Calculations on ordered Mg0.5Zn0.5O (space group P-6m2, hexagonal) (uniaxially strained by +1.6% along [0001]) with PET-OMAD-S (machine-learned potential) yield a lowest optical phonon at the zone centre (negative if imaginary) of 173.3 cm⁻¹.
With PET-OMAD-S (machine-learned potential), we obtain for In4Al2Sb3As3 (space group Pmm2, orthorhombic) a lowest optical phonon at the zone centre (negative if imaginary) of 34.47 cm⁻¹.
With PET-MAD-S 1.6+D3(BJ) (machine-learned potential), we obtain for Al2PSb (space group P3m1) a lowest optical phonon at the zone centre (negative if imaginary) of 75.85 cm⁻¹.
With MACE-MPA-0 (machine-learned potential), we obtain for Ta3CS2 (space group Amm2, orthorhombic) (remark: doubtful: it relaxed to a cell whose proportions differ from the given one's by over 8%) a lowest optical phonon at the zone centre (negative if imaginary) of -70.93 cm⁻¹.
Calculations on sulfur trioxide (SO3) (space group R-3c, rhombohedral) with PBE yield a lowest optical phonon at the zone centre (negative if imaginary) of -215.9 cm⁻¹, a mean electronic relative permittivity of 6.715 and a long-wavelength refractive index (mean over directions) of 2.591.
Calculations on wurtzite cadmium oxide (space group P6_3mc, hexagonal) with PET-OMat-S (machine-learned potential) yield a lowest optical phonon at the zone centre (negative if imaginary) of 65.25 cm⁻¹.
With PET-OMat-S (machine-learned potential), we obtain for HgCdSb (space group F-43m, cubic) a lowest optical phonon at the zone centre (negative if imaginary) of 64.04 cm⁻¹.
Calculations on a sheet of boron nitride (BN) (both in-plane lattice constants changed by +0.75%) with PBEsol yield a lowest optical phonon at the zone centre (negative if imaginary) of 802.7 cm⁻¹.